Computed values

| Compound | Symmetry | System | Theory | Base-10 logarithm of the tracer self-diffusion coefficient of silver at 600 K with no defects introduced (value or upper bound) [log₁₀ of cm²/s] | log σ_ion (or upper bound) for Ag in the ideal lattice from DFT-corrected MLIP MD at T = 600 K [S/cm] | Ea for Ag diffusion (perfect lattice, DFT-corrected MLIP-MD) [eV] |
|---|---|---|---|---|---|---|
| orthorhombic BaAg₄S₃ | Cmcm | element: Ag, temperature: 600, vacancies: 0 | PET-MAD corrected by r2SCAN+rVV10, by classical dynamics | -5.59 | -0.26 | 0.23 |